First-principles data

## In4GaAlN6 [P3m1], neutral Li interstitial, 36-atom cell
LDA results
largest shift of a host atom: 0.141 Å

## orthorhombic ordered Hf0.5Zr0.25Ti0.25O2 [Cmm2, orthorhombic], neutral Li at an interstitial site (Li(i)), calculated in a cell of 24 atoms
PBE results
largest shift of a host atom: 0.163 Å

## NiAs-type NiTe, neutral H at an interstitial site (H(i)), calculated in a cell of 32 atoms
PBEsol results
largest shift of a host atom: 0.352 Å

## rhombohedral Ti2NO [R-3m, rhombohedral], neutral B at an interstitial site (B(i)), calculated in a cell of 28 atoms
PBEsol results
largest shift of a host atom: 1.447 Å

## La5YO9 [Cm], neutral Li interstitial, 30-atom cell
PBEsol results
largest shift of a host atom: 0.236 Å

## monoclinic ordered Si1.5Ge0.5C [P21, monoclinic], neutral antisite Ge on the Si sublattice (Ge(Si)) (site 2 of 3), calculated in a cell of 24 atoms
r²SCAN results
largest shift of a host atom: 0.083 Å

## YPtSb [F-43m], neutral Y interstitial, 48-atom cell
PBE results
largest shift of a host atom: 0.223 Å

## monoclinic Pb7S6Se [C2/m, monoclinic], neutral native S interstitial (S(i)), calculated in a cell of 28 atoms
PBE results
largest shift of a host atom: 0.992 Å